Computed values

- Al<sub>2</sub>C<sub>2</sub>Cr<sub>3</sub>Ti in P3m1, no. 156: DFT-r2SCAN ρ<sub>calc</sub> 4.93 g cm⁻³, decomposition energy ΔE<sub>d</sub> (compound minus competing phases) 99 meV/atom, atomization energy per atom 4.97 eV/atom, total DOS at the Fermi energy 0.37 per eV per atom
- Dy<sub>2</sub>Ge<sub>2</sub>In in P4/mbm, no. 127: linear response in r2SCAN EPC constant λ 0.61
- BiNbO<sub>6</sub>Ti in Pna2<sub>1</sub>, no. 33, (1 1 0)-oriented surface: r2SCAN+rVV10 E<sub>surf</sub> 0.91 J/m^2
- As<sub>3</sub>GeInZn in Cm, no. 8, (0 1 0)-oriented surface: DFT-r2SCAN ionization energy 5.10 eV
- Ni<sub>7</sub>PtSi<sub>8</sub> in P-1, no. 2: DFT-r2SCAN B<sub>0</sub> 182 GPa
- CsS<sub>3</sub>Ta in P6<sub>3</sub>mc, no. 186: an optimally tuned hybrid with spin-orbit coupling theoretical VBM–CBM gap 1.47 eV
- In<sub>2</sub>SnTe in I-42d, no. 122, start: HSE06: GW (G0W0@HSE06) theoretical VBM–CBM gap 0.35 eV
- CaFeLaO<sub>6</sub>Sn in Pc, no. 7: HSE06, on the structure from r2SCAN+U, of the electrons alone, at long wavelengths birefringence Δn 0.016, RI 2.103